Computed values

formula & space group & case & functional & refractive index at 589 nm, if that lies below the direct gap, on HSE06's bands & birefringence at 589 nm, if that lies below the direct gap, on HSE06's bands \\
\hline
LaMgZnNbN$_{4}$ & P3$_{1}$ & wavelength: 589 & HSE06 with independent particles, at 589 nm & 2.55 & 0.002 \\
BeS$_{2}$ & Pa-3 & wavelength: 589 & HSE06 with independent particles, at 589 nm & 2.88 & 0.000 \\